AlN (wurtzite), Mg content 4.17% and Ge content 4.17% of cation sites, unstressed, disorder represented by a single Al₄₄Mg₂Ge₂N₄₈ quasirandom cell by DFT-PBEsol → longitudinal acoustic velocity along c (open circuit) 10.53 km s⁻¹
wz-Al₀.₇₅Sc₀.₂₅N with a cation-site Ga concentration of 8.33%, (0001) thin film under +2% biaxial strain, one quasirandom Al₃₂Sc₁₂Ga₄N₄₈ supercell by r²SCAN+rVV10 (remark: not checked against measurements) → longitudinal acoustic velocity along c (open circuit) 8.75 km s⁻¹
wurtzite AlN with Zn on 25% of the cation sites and Zr on 25% of the cation sites, stress-free, one quasi-random Al24Zn12Zr12N48 cell by DFT (LDA) → longitudinal acoustic velocity along c (open circuit) 7.34 km s⁻¹
Al₀.₆₇Sc₀.₃₃N (wurtzite), Zn content 4.17% and Ti content 4.17% of cation sites, unstressed, disorder represented by a single Al₂₈Sc₁₆Ti₂Zn₂N₄₈ quasirandom cell by DFT-PBEsol → longitudinal acoustic velocity along c (open circuit) 8.08 km s⁻¹
wz-Al₀.₇₅Sc₀.₂₅N with a cation-site Y concentration of 8.33%, (0001) thin film under +1% biaxial strain, one quasirandom Al₃₂Sc₁₂Y₄N₄₈ supercell by DFT-PBEsol (remark: not checked against measurements) → longitudinal acoustic velocity along c (open circuit) 8.26 km s⁻¹
AlN (wurtzite), Be content 12.5% and Ge content 12.5% of cation sites, unstressed, disorder represented by a single Al₃₆Be₆Ge₆N₄₈ quasirandom cell by DFT-HSE06 → longitudinal acoustic velocity along c (open circuit) 10.40 km s⁻¹
wz-AlN with a cation-site B concentration of 4.17%, (0001) thin film under +3% biaxial strain, one quasirandom Al₄₆B₂N₄₈ supercell by DFT-r2SCAN (remark: not checked against measurements) → longitudinal acoustic velocity along c (open circuit) 10.57 km s⁻¹
AlN (wurtzite), Mg content 8.33% and Ta content 4.17% of cation sites, unstressed, disorder represented by a single Al₄₂Mg₄Ta₂N₄₈ quasirandom cell by DFT-r2SCAN → longitudinal acoustic velocity along c (open circuit) 9.91 km s⁻¹
wz-GaN with a cation-site Yb concentration of 16.7%, unstressed, disorder represented by a single Ga₄₀Yb₈N₄₈ quasirandom cell by DFT-PBEsol (remark: not checked against measurements) → longitudinal acoustic velocity along c (open circuit) 6.49 km s⁻¹
AlN (wurtzite), Mg content 16.7% and Hf content 16.7% of cation sites, (0001) thin film under -2% biaxial strain, one quasirandom Al₃₂Mg₈Hf₈N₄₈ supercell by DFT-r2SCAN (remark: not checked against measurements) → longitudinal acoustic velocity along c (open circuit) 8.04 km s⁻¹
gallium-doped wurtzite Zn₀.₆₇Mg₀.₃₃O (12.5% of the cation sites) with 6.25% compensating cation vacancies, unstressed, disorder represented by a single Zn₂₃Mg₁₆Ga₆O₄₈ quasirandom cell by DFT-PBEsol (remark: not checked against measurements) → longitudinal acoustic velocity along c (open circuit) 6.03 km s⁻¹
zirconium-doped wurtzite Al₀.₇₅Sc₀.₂₅N (18.8% of the cation sites) with 6.25% compensating cation vacancies, unstressed, disorder represented by a single Al₂₄Sc₁₂Zr₉N₄₈ quasirandom cell by DFT (LDA) → longitudinal acoustic velocity along c (open circuit) 7.34 km s⁻¹